First-principles data

We ran r2SCAN on BaIr2Ga5 [Immm] (+1.5% shear strain between [001] and [100]) and found that its average nearest-neighbor distance is 2.573 Å, its minimum distance from Ba to its nearest neighbors is 3.560 Å and its largest Ba–ligand distance in the first coordination shell is 4.285 Å.
We ran r2SCAN+D3(BJ) on As$_2$SeSBr$_2$ [Pm] and found that its heat of formation is -0.39 eV per atom.
When LaBiO$_4$ (lanthanum bismuth oxide) [C2/c] is calculated with SOGGA11, the hole effective mass m$_h$* harmonically averaged over directions is 2.620 m0.
When Pt$_2$AgCu$_3$ intermetallic [P4/mmm] is calculated with HSE06, the elastic tensor component C$_{33}$ is 157.7 GPa, the elastic tensor component C$_{44}$ is 87.73 GPa, the isotropic Poisson ratio (VRH) is 0.349, the speed of sound (longitudinal, polycrystalline) is 4.044 km/s, the shear sound speed (polycrystalline) is 1.945 km/s and the θ$_D$^el is 270.4 K.
We ran mBEEF on ordered BCl$_{1.5}$I$_{1.5}$ [P$\bar{6}$] (remark: doubtful: it includes the strain energy of another functional's geometry) and found that its heat of formation is -0.70 eV per atom.
We ran r2SCAN+rVV10 on Ni$_2$PdIn$_2$ intermetallic [P3m1] and found that its heat of formation is -0.20 eV per atom.
We ran r2SCAN+rVV10 on SnTe (stannous telluride) [Pnma] (+2.4% biaxial strain in the (100) plane, other dimensions held) and found that its strain energy is 8.003 meV per atom and its mean in-plane stress (negative in compression) is 1.567 GPa.
We ran PBEsol on MgBeCd4Se6 [P3m1] (on the lattice of MgBeZn4Se6) and found that its calculated direct gap E$_g$,dir is 1.104 eV.
When Pt$_{16}$BiSb (platinum bismuth antimonide) [C2/m] is calculated with HSEsol, the calculated energy gap is 0.00 eV.
When Pt$_2$ZnIn$_2$ intermetallic [P$\bar{3}$m1] (at 8 GPa) is calculated with r2SCAN, the elastic tensor component C$_{33}$ is 301.9 GPa, the elastic tensor component C$_{44}$ is 67.75 GPa, the isotropic Poisson ratio (VRH) is 0.359, the speed of sound (longitudinal, polycrystalline) is 4.370 km/s, the shear sound speed (polycrystalline) is 2.050 km/s and the θ$_D$^el is 264.1 K.
When Ba$_2$In$_2$P$_2$O [I4/mmm] is calculated with PBEsol, the average volume per atom is 24.3 Å3/atom.
When Ge$_4$RuP$_4$ [P1] (-0.75% uniaxial strain along [100]) is calculated with r2SCAN (remark: doubtful), the effective mass of electrons is 0.24 m0.
When Hf$_3$Te (hafnium telluride) [I$\bar{4}$] is calculated with LDA, the N(E) within ~0.4 eV of E$_F$ is 0.694 states/eV per atom.
When BiSeI (bismuth selenide iodide) [P2$_1$/m] (+0.5% biaxial strain in the (100) plane) is calculated with r2SCAN+D3(BJ), the effective mass of electrons is 0.26 m0.
When Cu$_8$Ga intermetallic [I4/mmm] (-1% uniaxial strain along [001]) is calculated with r2SCAN, the N(E) within ~0.2 eV of E$_F$ is 0.311 states/eV per atom, the strain energy is 0.174 meV per atom and the applied uniaxial stress (σ > 0 for tension) is -0.405 GPa.
We ran PBEsol+DMFT on VCo2Al [P4/mmm] and found that its largest screened d-shell local moment in the paramagnetic phase is 0.602 μ_B, its largest instantaneous d-shell moment m$_{inst}$ is 1.938 μ_B and its mass enhancement m*/m is 1.843.
We ran PET-OMat-S (machine-learned potential) on NbC$_2$ (niobium dicarbide) [P6/mmm] and found that its average volume per atom is 9.2 Å3/atom.
When wurtzite AlP [P63mc] (-2.25% biaxial strain in the (0001) plane) is calculated with PBEsol, the hole effective mass m$_h$* harmonically averaged over directions is 0.433 m0, the strain energy is 12.57 meV per atom and the mean in-plane stress (negative in compression) is -4.495 GPa.
We ran r2SCAN on Cu4As6N12O [I-43m] (at 6 GPa) and found that its magnetic moment is 0.17 μB/atom.
When La$_6$Sb$_3$PSe$_2$ [C2/m] (on the lattice of La6As3PSe2) is calculated with r2SCAN, the θ$_D$^el is 273.8 K.
When Mn$_3$Co$_2$Ni$_7$ intermetallic [Pmmm] is calculated with PET-OMat-S (machine-learned potential), the K$_0$ is 166 GPa.
When HgTe [P63/mmc] is calculated with PBEsol, the lattice parameter along the a axis is 4.856 Å, the lattice constant c is 6.612 Å, the ρ$_{calc}$ is 8.072 g cm⁻³ and the average nearest-neighbor distance is 2.804 Å. Experiment gives HgTe (zincblende, F-43m) a density of 8.076 g/cm³ (300 K).
When Sc5InTe4 [I4/m] (at 0.5 GPa) is calculated with PET-OMat-S (machine-learned potential), the average volume per atom is 25.5 Å3/atom.
When Ti$_3$S$_3$Se$_2$Te [P3m1] is calculated with GFN1-xTB (tight binding) (remark: doubtful: it relaxed to a cell whose proportions differ from the given one's by over 8%), the N(E) within ~0.2 eV of E$_F$ is 1.121 states/eV per atom.
We ran HSE06 on Zr3Pt2NiGe3 [P3m1] (-0.5% biaxial strain in the (11-20) plane) and found that its calculated direct gap E$_g$,dir is 1.804 eV, its hole effective mass m$_h$* harmonically averaged over directions is 0.427 m0, its strain energy is 0.831 meV per atom and its mean in-plane stress (negative in compression) is -1.449 GPa.
When MnCo2Ga3 [P4/mmm] is calculated with SevenNet-0 (machine-learned potential) (remark: doubtful: it relaxed to a cell whose proportions differ from the given one's by over 8%), the elastic tensor component C$_{44}$ is 93.70 GPa, the isotropic Poisson ratio (VRH) is 0.323, the speed of sound (longitudinal, polycrystalline) is 4.692 km/s, the shear sound speed (polycrystalline) is 2.400 km/s and the θ$_D$^el is 345.6 K.
When MgCo$_4$Ga$_3$ intermetallic [P4/mmm] is calculated with HSE06 (remark: without LO-TO splitting), the ω$_{max}$(Γ) is 367 cm-1.
When Na$_2$BaSrB$_2$O$_6$ [C2/m] (C2/m order with 40% unlike pairs) is calculated with r2SCAN, the average volume per atom is 12.8 Å3/atom.
We ran r2SCAN+rVV10 on CoCu$_4$In intermetallic [F$\bar{4}$3m] (+1.6% biaxial strain in the (001) plane) (remark: doubtful: the cells may be in different spin or electronic states, so their differences needn't come from the stated change) and found that its magnetic moment is 0.33 μB/atom.
We ran HSE06 on Sc$_3$Ag$_3$VTe$_8$ (scandium silver vanadium telluride) [R$\bar{3}$m] (at 3 GPa) and found that its magnetic moment is 0.12 μB/atom.
When ordered Al$_{0.5}$Ga$_{0.5}$Te [Cm] is calculated with vdW-DF2 (remark: doubtful: it includes the strain energy of another functional's geometry), the heat of formation is -0.43 eV per atom.
We ran HSE06 on ZnCdH$_4$F$_8$ [F222] and found that its calculated energy gap is 7.12 eV.